First-principles data

r2SCAN with HSE06 band edges gives a lithium-on-magnesium substitution in tilasite (CaMg(AsO4)F) (remark: further charges may be stable) a zero-phonon line energy E_ZPL for capture of an electron by the defect with charge 0 of 4.55 eV, a Franck–Condon relaxation energy on electron trapping by the 0 charge state of 1.67 eV, an average vibrational quantum for electron capture by a centre of charge 0 of 60 meV, a Huang–Rhys factor S (lower bound, electron capture, q = 0) of 28.0, a classical barrier for electron capture by multiphonon emission at a center of charge 0 of 1.24 eV and a PL peak position for radiative electron capture by the 0 charge state of 2.88 eV.
r2SCAN+rVV10 gives the (001) surface of BaCdSb2 (I4/mmm) (ending in half a plane of Ba over Sb) a vacuum work function of 1.85 eV.
HSE06 predicts that a complex of a germanium-on-zirconium substitution and a germanium-on-zirconium substitution in monoclinic ZrO2 (P21/c) has a metastable (-3/-4) level relative to the valence band maximum of 3.78 eV and a metastable (-3/-4) level's depth below the conduction band minimum of 1.43 eV.
r2SCAN with HSE06 band edges predicts that a nitrogen-on-selenium substitution in Cu2CdSiTeSe3 (Cm) (site 2a: 0.89 0 0.74) has a (0/-1) level relative to the valence band maximum of 0.15 eV and a (0/-1) level's depth below the conduction band minimum of 1.23 eV.
r2SCAN with HSE06 band edges predicts that a vacancy on the erbium sublattice in NaErS2 (sodium erbium sulfide) (R-3m) (at the allowed chemical potentials that minimize its formation energy) (remark: further charges may be stable) has a defect formation energy E^f for a mid-gap Fermi level of 1.93 eV.
r2SCAN+rVV10 predicts that the (110) Ca2SbF surface (Cmce) (terminated by Sb over Ca) has an onset of empty surface states below the bulk CB edge of 0.12 eV and an average surface stress (fxx + fyy)/2 (positive in tension) of 0.1 N/m.
r2SCAN gives the (10-11) surface of BaAg6F12 (R-3m) (ending in half a plane of BaF2 over F) a surface energy σ of 0.46 J/m^2.
r2SCAN+rVV10 gives a neutral vacancy on the germanium sublattice in GeTe (Pnma) (under germanium-rich conditions) an energy of formation of 0.61 eV.
r2SCAN predicts that a (0001)-oriented surface of Zr-Ti-Zn compound Zr3TiZn8 (R3m) (terminated by 3 Zn over Zr, Zn and Zr and, on the other side, terminated by Zr over Zn) has an average surface energy of the two slab faces of 1.69 J/m^2 and a mean tensile surface stress averaged over in-plane directions of 1.6 N/m.
r2SCAN+rVV10 predicts that a dilute Y solute in PrAs (Fm-3m) (remark: it replaces Pr; with a chemical potential of -3.55 eV for the replaced atom) has a solution energy relative to the elemental solute of -3.53 eV.
HSE06 predicts that the (10-1) surface of MgHgS2 (Cm) (ending in MgHgS2 over MgHgS, from the bulk band edges) has an ionization potential of 6.63 eV.
r2SCAN with HSE06 band edges gives interstitial H in ZnAl2O4 spinel (Fd-3m) (in the growth that favours it most) a formation energy in the +1 charge state with the Fermi level at the valence band maximum of -1.00 eV, a formation energy in the 0 charge state with the Fermi level at the valence band maximum of 3.72 eV and a formation energy in the -1 charge state with the Fermi level at the valence band maximum of 8.00 eV.